DFT results

HSE06 predicts that the Mo interstitial (Mo_{i}) in alpha-Al2O3 (in its lowest form at each charge) (remark: the supercell may bias an open shell's anisotropy; not checked against measurements) has a transition level above the valence band top at a hydrostatic volume change of -1.5% (+2/+1) of 5.052 eV, a transition level above the valence band top at a hydrostatic volume change of +1.5% (+2/+1) of 5.117 eV, a transition level above the valence band top at -2% biaxial strain in the (001) plane (+2/+1) of 4.981 eV, a transition level above the valence band top at +2% biaxial strain in the (001) plane (+2/+1) of 4.922 eV, a transition level above the valence band top at -1% strain under uniaxial stress along [100] in the most favourable orientation (+2/+1) of 5.057 eV and a transition level above the valence band top at +1% strain under uniaxial stress along [100] in the most favourable orientation (+2/+1) of 5.042 eV.

r2SCAN + transition-state theory with a kT/h prefactor gives vacant O site near the boundary between non-crystalline HfO2 and non-crystalline InGaZnO4 (5.6 Å into the amorphous HfO2 from interface 2, total charge +1, reaction: H in the O vacancy → the vacancy + H on a nearby anion) (remark: one path at one site in one model; may include a change elsewhere in the stack; not checked against measurements) a log10 of the zero-point-corrected forward rate per second (at 125 °C) of -15.8 and a log10 of the zero-point-corrected forward rate per second (at 400 °C) of -3.9.

HSE06 ΔSCF on r2SCAN geometries predicts that a Ga atom (neighbours O at 1.81, 1.83 and 1.92 Å; H at 1.58 Å; nearest metal Zn at 2.78 Å; 1.58 Å from the defect) at an O vacancy holding two H (charge +2; as one H on metal and a hydroxyl; the missing O was bonded to 1 In, 2 Ga and 1 Zn; nearest metals Ga at 1.7 Å, Ga at 2.2 Å, In at 2.4 Å, Zn at 2.5 Å and Zn at 3.6 Å) in amorphous In-Ga-Zn oxide (In:Ga:Zn = 1:2:1) (remark: not checked against measurements; a learned potential made the glass; without the cell's charged background, about 0.2 eV higher per unit of positive charge) has a core-level Ga 2p binding-energy shift (relative to its element's mean in the defect-free film) of -0.23 eV.

HSE06 on r2SCAN+rVV10 geometries gives polar orthorhombic (Pca21) ZrO2 with Y on 6.25% of the cation sites and compensating vacancies on 1.56% of the O sites (clamped to the polar phase's (001) plane at -2% biaxial strain, in its own lowest orientation, one quasi-random Zr30Y2O63 cell) (remark: not checked against measurements) a highest filled level relative to the polar Pca21 film's (aligned at the anions) of -0.07 eV and a lowest empty level relative to the polar Pca21 film's (aligned at the anions) of -0.05 eV.